Simulation summary

rhombohedral Mo6InS8 [R-3], -2.25% (0001) biaxial strain, out-of-plane dimension fixed; r2SCAN; calculated electronic band gap: 0.00 eV
hexagonal W2Mn3Si [P63/mmc], collinear AFM, moments changing sign from one (0001) plane to the next; PBEsol; calculated electronic band gap: 0.00 eV
rhombohedral Th2Fe17 [R-3m]; LDA; calculated electronic band gap: 0.00 eV
rocksalt NaBr [Fm-3m]; GW (G0W0@PBE); calculated electronic band gap: 6.80 eV; vs experiment: band gap 7.5 eV (NaCl structure)
tetragonal MnNb2O6 [P42/mnm], uniaxially strained by +1.6% along [110], zero transverse strain; PBEsol; calculated electronic band gap: 0.37 eV
alpha-Ga2O3 [R-3c]; PBE+D3(BJ); calculated electronic band gap: 2.67 eV; vs experiment: band gap 5.1 eV (α, corundum)
monoclinic GeSiN2O [Cm], -2.25% (001) biaxial strain, out-of-plane dimension fixed; PBE; calculated electronic band gap: 3.71 eV
orthorhombic Cs2Ba2Cl3Br3 [Pmm2]; HSE06@PBE; calculated electronic band gap: 5.32 eV